DFT results

compound	space group	case	functional	remark	result
the reaction cyclo[CCCH2CH2CHCHCH2CH]* → cyclo[CCCH2CH2CCHCH2CH]* + H* on Ru(0001)	-	-	RPBE//rev-vdW-DF2	-	barrier height from the adsorbed reactant to the transition state 0.37 eV
an α-In2Se3-type monolayer of Ga2S3	-	at -2% biaxial strain, in a form with sixfold metals and the middle anion moved along a lattice vector, on the polar form's lattice	PBEsol	not checked against measurements	energy relative to the polar phase 99.86 meV per 5-atom cell
interstitial hydrogen in low-density amorphous InGaZnO4 (4.75 g/cm³)	-	defect charge -1, Ga–H bond of 1.53 Å, H to nearest O 2.86 Å	r2SCAN	a learned potential made the glass; this method's wavenumbers just missed their lab check	largest harmonic wavenumber of the hydrogen vibrations 2032 cm^-1; Bader charge of H -0.34 e
acid hydrolysis of the Ga–As bond in the GaAs cluster model Ga(OH)2(H2O)-AsH2 by aqueous H3O⁺	-	hydrolysis reaction, 3 additional explicit waters, etchant concentration 1 mol/L	r2SCAN-D4/SMD//B3LYP-D4	this method missed its lab check; the change with temperature is unreliable; the metal has fewer neighbors than in many solids, so may react far more easily than its film; the metal may hold too few waters; ωB97M-V's barriers on metals are below measured ones	log10(k_Eyring/s⁻¹) per bond at 80 °C with 1 mol/L etchant 3.9; log10(k_Eyring/s⁻¹) per bond at 160 °C with 1 mol/L etchant 4.0
bare Au(111)	-	ordered monolayer of the thiol C11H24S (R-SH → RS* + ½ H2, R = undecyl), 5.49 molecules per nm², 2 per cell	rev-vdW-DF2	not checked against measurements; without the metal adatoms that real thiolates bind; without the herringbone reconstruction	monolayer formation energy per molecule from the uncoated substrate and the vapor (negative values favorable) -1.27 eV; energy change per unit area on reaction of the gas with the uncoated surface (negative if energy is released) -7.0 eV/nm²
gaseous Hf(OMe)	-	name: methoxohafnium	CCSD(T)//ωB97X-D3(BJ)	not checked against measurements	IP_vert 6.29 eV
RuAl intermetallic	Pm-3m, cubic	under [111] uniaxial compressive stress	PBEsol	-	compressive true stress σ_true at 0.8% compressive strain 2.79 GPa; compressive true stress σ_true at 2% compressive strain 7.40 GPa; compressive true stress σ_true at 4% compressive strain 16.4 GPa; compressive true stress σ_true at 6% compressive strain 27.1 GPa; compressive true stress σ_true at 8% compressive strain 39.9 GPa; compressive true stress σ_true at 10% compressive strain 54.8 GPa
GeNb3S6	P63/mcm	r2SCAN structure	HSE06 + Boltzmann transport with a constant mean free path	not checked against measurements	orbital magnetoresistance with the field perpendicular to the current (three-axis average, field × mean free path = 100 T nm) 1.9 %; orbital magnetoresistance with the field perpendicular to the current (three-axis average, field × mean free path = 1000 T nm) 46 %; orbital Δρ_∥/ρ_0 averaged over three axes at Bℓ = 100 T·nm 0.13 %; orbital Δρ_∥/ρ_0 averaged over three axes at Bℓ = 1000 T·nm 0.82 %
BPSG with an atomic ratio B:P:Si = 3:2:14 (modeled as Si28B6P4O75)	-	one Kr atom	PBE0-D3(BJ) on r2SCAN+rVV10 geometries	not checked against measurements; the glass is a bond-switching model	ΔE_sol (free gas → lowest-energy site, negative if exothermic, median over 5 cells) -0.19 eV
rutile-type TiO2 with 1 Al and 1 Ta substituted on the Ti sublattice per 8-formula-unit cell	-	lowest-energy arrangement considered, -2% biaxial epitaxial strain, (110) film, space group Cm, No. 8, ideal rutile axes ordered a ≤ b	r2SCAN+rVV10	not checked against measurements; for one orientation of the dopants; the cell is polar, so this may be a frozen ferroelectric's response; undoped rutile TiO2 comes out much too soft; includes local shifts around the defects	ionic dipole moment per unit volume from formal charges 4.6 μC/cm²
H-terminated AlN(0001)	-	reaction GaCl3(g) + H* → GaCl2* + HCl(g) (exchange with a surface group; the molecule's Cl atom bonds to the surface group's H atom, and the rest of the molecule stays on the surface) at a surface Al atom, three-quarters of the surface atoms H-terminated, A = 1.00 nm² per cell	transition-state theory on HSE06-D3(BJ)//r2SCAN+rVV10	not checked against measurements	log10 r (r in s⁻¹ per free site), from the gas phase at 1 Torr and 1100 °C 4.2; log10 r (r in s⁻¹ per free site), from the gas phase at 1 Torr and 1350 °C 4.0; log10 r (r in s⁻¹ per free site), from the gas phase at 1 Torr and 1600 °C 3.8; log k (base 10, s⁻¹) referenced to the adsorbed state, T = 1100 °C 7.6; log k (base 10, s⁻¹) referenced to the adsorbed state, T = 1350 °C 8.5; log k (base 10, s⁻¹) referenced to the adsorbed state, T = 1600 °C 9.1
5-layer stack of InSe in AbbA BccB AbbA BccB AbbA stacking	-	sites labeled bottom to top, uppercase for anions and lowercase for cations	rev-vdW-DF2 with spin-orbit coupling	not checked against measurements	average electrostatic potential at the atoms of layer 2 relative to those of layer 1 (layers numbered from the bottom) 11.0 mV; average electrostatic potential at the atoms of layer 3 relative to those of layer 2 (layers numbered from the bottom) 14.7 mV; average electrostatic potential at the atoms of layer 4 relative to those of layer 3 (layers numbered from the bottom) -14.7 mV; average electrostatic potential at the atoms of layer 5 relative to those of layer 4 (layers numbered from the bottom) -11.0 mV
H-for-O substitution at the (010)-plane 180° ferroelectric domain wall in o-phase (Pca2_1) HfO2	-	4-coordinate O site, defect at (0.25, 0.25, 0.25) of the nonpolar prototype cell, charge state +1, one per 53 Å² of a Pbca-type wall that reverses the tetragonal pattern, keeps polar-layer registry and moves with O crossing the cation plane	PBEsol on r2SCAN+rVV10 geometries	not checked against measurements; uncorrected for its images' field, which can attract the wall	activation energy of the single wall step that crosses the defect, taken in the easier direction 0.967 eV; energy barrier for the domain wall to step through the defect in the harder direction 0.989 eV; overall activation energy for the domain wall to cross the defect, easier direction 1.009 eV; highest overall energy barrier for domain-wall motion past the defect in the harder direction 1.009 eV
NH2/NH-terminated amorphous Si3N4 (4.3 NH2/nm², 4.3 NH/nm²)	-	reaction N-H* + Hf(OtBu)4 → N-Hf(OtBu)3* + tBuOH (Hf(OtBu)4 = tetrakis(tert-butoxo)hafnium) at a full inhibitor layer of acetic acid (bound by AcOH + NH2* → C2H3O2* + NH3; 4.3 per nm²), less one molecule per cell,, 1.16 nm² surface unit cell, gas-phase pressure of 10 Pa	transition-state theory on ωB97M-V//r2SCAN+rVV10	not checked against measurements; crowded by its periodic images; its edge-sharing tetrahedra may be unusually reactive; one patch of a glass that a learned potential made; the slab has a lower form; with estimated vibrations	log10(net TOF / s⁻¹) at 150 °C, without competing reactions -16.2; log10(net TOF / s⁻¹) at 250 °C, without competing reactions -14.6; log10(net TOF / s⁻¹) at 350 °C, without competing reactions -13.5
amorphous indium gallium zinc oxide with an atomic ratio of In:Ga:Zn = 2:2:1	-	In atom (bonded to 6 O; to 5 O without the defect; 2.94 Å from the defect) at interstitial H (charge -1; as a hydroxyl; nearest metals In at 2.6 Å, Ga at 2.7 Å, In at 2.8 Å, In at 2.9 Å and In at 2.9 Å)	HSE06 on r2SCAN geometries	such values missed their lab check, which had only other elements; a learned potential made the glass; the structure isn't a minimum in HSE06; metals trap two of the electrons, and in HSE06 such forms are almost never as stable as charge +1; includes a lasting rearrangement of the glass; the sign means little, as η is near 1	nuclear quadrupole interaction constant C_Q(¹¹⁵In) 187 MHz
bare Mo(110)	-	band of the Ti-Cl stretch of Cl bonded to Mo and Ti (one mode per cell) at the reacting site after the step TiCl4 → TiCl3* + Cl*, 1.1 nm² cell	PBEsol	not checked against measurements; the product may have lower forms	absolute IR intensity A per cell (E-field perpendicular to the surface) 2.6 km/mol
pristine TiN(100)	-	reaction [C6H3N3]H* + RuO4 → [C6H3N3]ORuO2(OH)* at a full inhibitor layer of benzotriazole (bound by benzotriazole → C6H4N3* + ½ H2; 5.0 per nm²), surface cell area 1.78 nm²	rev-vdW-DF2//r2SCAN+rVV10	not checked against measurements	reaction energy from the separated reactants to the adsorbed products -1.34 eV
gaseous SbH2(NH2)	-	name: amidodihydridoantimony	r2SCAN-D4//ωB97X-D3(BJ)	not checked against measurements	IP_vert 9.34 eV; ionization energy (adiabatic) 8.39 eV
clean GaAs(110) surface	-	reaction Zn(CH3)2(g) → ZnCH3* + CH3* (dissociative adsorption; ZnCH3 goes to the As atom and CH3 to the Ga atom) at two bonded surface atoms (bare Ga and bare As), 1.35 nm² supercell	ωB97M-V//r2SCAN+rVV10	not checked against measurements	adsorption energy prior to reaction, negative for binding -0.50 eV; energy of reaction, from isolated reactants to product -1.42 eV
the aqueous equilibrium [Al(H2O)6]³⁺ + C2F3O2⁻ ⇌ [Al(C2F3O2)(H2O)5]²⁺ + H2O	-	ligand, in any protonation state: trifluoroacetate	r2SCAN-D4/SMD//B3LYP-D4 with no outer waters	the same calculation in ωB97M-V/SMD missed its lab check; the method's mean absolute error on like measurements is 8.8 log units	log10 of the association constant at 25 °C 6.8
dissociative electron attachment to gas-phase SnF2I yielding SnF2⁻ + I	-	-	B2GP-PLYP-D3(BJ)//ωB97X-D3(BJ)	not checked against measurements	thermochemical threshold E_th(0 K) -0.52 eV
hydrogenated a-SiCN containing 21 atom % H (Si46N32C26H28 supercell)	-	one N2 molecule, at the bottleneck of one cell, ring of 11 Si, 5 C and 6 N atoms, centered 1.77 Å from the nearest atom of the unperturbed glass, shortest contact N–H 2.08 Å	r2SCAN+rVV10	the glass is a bond-switching model; for the intact gas, which may also react with the glass; the top is approximate, as no saddle converged	hop distance over the barrier 5.2 angstrom; largest net atomic displacement in the glass network on barrier crossing 0.2 angstrom; single-jump E_a from the less stable side (coarser settings) 0.60 eV; barrier height of that single hop above the lower of its two minima, at coarser numerical settings 0.73 eV
an isolated pair of neutral Cs and Os atoms	-	lowest electronic state found, classical scattering by the repulsive part of the potential, Os striking Cs at rest, by laboratory energy	scalar-relativistic r2SCAN	not checked against measurements	stopping cross section due to elastic nuclear collisions at 243 eV 675 eV Å²; stopping cross section due to elastic nuclear collisions at 729 eV 1350 eV Å²; stopping cross section due to elastic nuclear collisions at 2431 eV 2610 eV Å²; stopping cross section due to elastic nuclear collisions at 7294 eV 4400 eV Å²
Al2SiO5 film on the GaN(0001) substrate	-	model's 10 Si atoms bonded to four O in the amorphous Al2SiO5 in a stack	PBEsol on HSE06 geometries	atoms' shifts narrowly missed their lab check; one small model of the interface; the frozen core made Si's shifts 12% too large in test molecules	mean initial-state Si 2p core-level shift (CLS), referenced to the average BE inside the a-Al2SiO5 -0.02 eV; minimum Si 2p binding-energy shift in the initial-state approximation, referenced to the mean line inside the amorphous Al2SiO5 layer -0.86 eV; max initial-state ΔE_B(Si 2p) relative to the average E_B inside the amorphous Al2SiO5 0.48 eV
the reaction NH3* + F* → NH2* + HF* on Ir(111)	-	-	optB88-vdW//rev-vdW-DF2	the same calculation in rev-vdW-DF2 missed its lab check; a lower minimum lies just before the saddle	E_TS − E_IS, with the reactants adsorbed separately as the initial state 0.86 eV
HfO2 (polar orthorhombic, Pca2_1) with Si on 6.25% of cation sites, dopants filling adjacent cation planes in turn, the planes perpendicular to the orthorhombic c axis of the polar phase	-	0 GPa, relaxed Hf30Si2O64 supercell, single domain, 1-axis on the long axis, 3-axis on the polarization vector as defined from cubic fluorite	HSE06	not checked against measurements; uncertain, as one strain is very soft	33 component of the piezoelectric strain tensor d -2.1 pm/V; 31 component of the piezoelectric strain tensor d -8.8 pm/V; 32 component of the piezoelectric strain tensor d -0.3 pm/V; 15 component of the piezoelectric strain tensor d -12.1 pm/V; 24 component of the piezoelectric strain tensor d 4.7 pm/V
amorphous indium gallium zinc oxide with an atomic ratio of In:Ga:Zn = 10:1:1	-	random O atom, no defects	LAK with a full core hole on r2SCAN geometries	such values missed their lab check; a learned potential made the glass	average O K-edge XAS onset for the 5 atoms with 3 In and 1 Ga nearest neighbors (σ_abs = 0.25 Mb, 1 eV broadening, calibrated against the measured peak of ZnO) 531.97 eV; average O K-edge XAS onset for the 4 atoms with 3 In and 1 Zn nearest neighbors (σ_abs = 0.25 Mb, 1 eV broadening, calibrated against the measured peak of ZnO) 531.56 eV; mean O K-edge absorption onset over the 8 sites bonded to 4 In (cross-section threshold 0.25 Mb, 1 eV broadening, calibrated to the measured ZnO peak) 531.40 eV; E_centroid (O K-edge XAS, 528–548 eV, 1 eV broadening, calibrated to expt. ZnO peak, avg. of 32 sites) 538.29 eV; centroid energy E_c of the O K-edge X-ray absorption spectrum (integration window 528–548 eV, 1 eV broadening, measured ZnO peak as energy calibrant, smallest value for 32 sites) 537.77 eV; maximum over 32 sites of the intensity-weighted mean energy of the O K-edge absorption in the 528–548 eV range, with 1 eV broadening and calibration to the measured ZnO peak 538.86 eV
wurtzite AlN with B on 12.5% of the cation sites and Y on 12.5% of the cation sites	-	stress-free, one quasi-random Al36B6Y6N48 cell	r2SCAN+rVV10	-	Bader charge of Al (average) 2.49 e; Bader charge of Y (average) 1.98 e; Bader charge of B (average) 2.24 e; Bader charge of N (average) -2.40 e
O vacancy near the interface of HfO2/SiO2 on the (001) surface of Si	-	0.2 Å into the Si from interface 4, the lower (001) face of Si against SiO2, at a site bonded to 2 Si	HSE06	one site in one model; one charge is only metastable; this method missed its lab check	E_t − E_v (0/-2), Si 1.97 eV; thermodynamic transition level (0/-2), energy below the conduction band minimum of Si -0.84 eV; 0/-2 CTL referenced to the VBM of amorphous HfO2 5.19 eV; trap depth below the conduction band of amorphous HfO2, 0/-2 transition 0.37 eV; 0/-2 CTL referenced to the VBM of amorphous SiO2 5.74 eV; trap depth below the conduction band of amorphous SiO2, 0/-2 transition 1.73 eV
a-SiO2 with a surface OH coverage of 4.1 per nm²	-	TaCl5 adsorbed on a full inhibitor layer of (dimethylamino)trimethylsilane (bound by SiMe3(NMe2) + H* → SiC3H9* + C2H7N; 2.8 per nm²), less one molecule per cell,, surface cell area 1.45 nm²	transition-state theory on HSE06-D3(BJ)//r2SCAN+rVV10	not checked against measurements; one patch of a glass that a learned potential made; the slab has a lower form; with estimated vibrations	Arrhenius E_a for molecular desorption at 400 °C 0.93 eV; log10 of the first-order rate constant for molecular desorption in s⁻¹ at 250 °C 8.5; log10 of the first-order rate constant for molecular desorption in s⁻¹ at 400 °C 10.6; log10 of the first-order rate constant for molecular desorption in s⁻¹ at 550 °C 11.8
gas-phase dissociation TaCl4(dmp) → TaCl3(dmp) + Cl	-	dmp: 3-dimethylaminopropyl	B2GP-PLYP-D3(BJ)//ωB97X-D3(BJ)	not checked against measurements	bond dissociation energy at 0 K 3.94 eV
Si-N bond breaking by H3PO4(aq) in SiCN modeled as a Si(NH2)3-NHSi(CH3)3 cluster	-	3 extra explicit H2O, [etchant] = 1 M, associative pathway	ωB97M-V/SMD//B3LYP-D4	this method missed its lab check	electronic energy change from the isolated reactants to the product complex -208.1 kJ/mol